{"formula": "CH2C(O)CHC/Mo(110) adsorption system", "xc": "r²SCAN+rVV10//rev-vdW-DF2", "remark": "the same calculation in rev-vdW-DF2 missed its lab check", "formation energy (against CH4(g), H2O(g) and H2(g)) [eV]": 2.77}
{"formula": "MoNI3(a) + H(a) → MoNI2(a) + HI(a) step on a β-Mo2N(001) slab with both Mo and N in the terminating layer", "xc": "optB88-vdW//rev-vdW-DF2", "remark": "this method puts whole depositions too far uphill; the program warned about an electronic state", "reaction energy (each species adsorbed separately) [eV]": 1.89}
{"formula": "the gas-phase protolysis SiH(CH3)3 + HCl → SiHCl(CH3)2 + CH4", "xc": "CCSD(T)//ωB97X-D3(BJ)", "reaction enthalpy at 298 K [kJ/mol]": -105.9}
{"formula": "gas-phase reaction BH2(SMe) → BH2 + SMe", "xc": "PBE0-D3(BJ)", "remark": "not checked against measurements", "bond dissociation enthalpy at 298 K [kJ/mol]": 462.3, "reaction entropy at 298 K and 1 bar [J/(mol K)]": 153}
{"formula": "m-zirconium oxide", "case": "Ti_Zr center, charge +2, spin 1, about C1 symmetry", "xc": "DD-PBE0 on HSE06 geometries", "remark": "a lower, rearranged state exists", "net spin on all the O atoms [electrons]": 2.11, "net spin on all the Ti atoms [electrons]": -0.06, "net spin on all the Zr atoms [electrons]": -0.05}
{"formula": "4H-SiC", "sg": "P63mc", "case": "P on C's site next to a vacancy of C, 4H polytype, charge 0, spin 1/2, on the hexagonal site of C and the quasi-cubic site of C, about Cs symmetry, nucleus: Si with 3 C at 1.90 to 1.92 Å, with the most spin, mean of 2 alike", "xc": "PBEsol on HSE06 geometries", "remark": "this charge is never the stable one", "net spin on the atom (in its Voronoi cell) [electrons]": 0.206}
{"formula": "the gas-phase ion-pair formation e⁻ + AlMe(OiPr) → Al(OiPr)⁺ + CH3⁻ + e⁻", "xc": "PBE0-D3(BJ)//ωB97X-D3(BJ)", "remark": "not checked against measurements", "thermochemical threshold energy at 0 K [eV]": 10.02}
{"formula": "bare amorphous HfO2 surface", "case": "reaction Hf(HCOO)2* + HCOOH(g) → Hf(HCOO)3* + H* (on O) at a top Hf atom (originally bonded to 5 O), 1.19 nm² cell", "xc": "rev-vdW-DF2//r²SCAN+rVV10", "remark": "not checked against measurements; a state may be metastable; one patch of a glass that a learned potential made", "reaction energy of the ligand's uptake [eV]": -0.80}